At the DFT-r2SCAN level, K2Rh3S4 in No. 69 shows a magnetic moment of 0.0 μ_B/atom. According to DFT-r2SCAN, Cu5GeNi6 in No. 71 has an interband ε_2 at 0.5 eV of 53, an interband ε_2 at 0.75 eV of 38, an interband ε_2 at 1 eV of 32, an interband ε_2 at 1.25 eV of 32, an interband ε_2 at 1.5 eV of 28 and an interband ε_2 at 2 eV of 18. According to DFT-r2SCAN, Co2CuLa6 in No. 71 has an average volume of lanthanum atoms by Bader partitioning of 28.6 Å^3, an average volume of cobalt atoms by Bader partitioning of 22.0 Å^3 and an average volume of copper atoms by Bader partitioning of 31.3 Å^3. According to DFT-HSE06, O2Sc2Te in No. 139 has a theoretical band gap of 0.6 eV.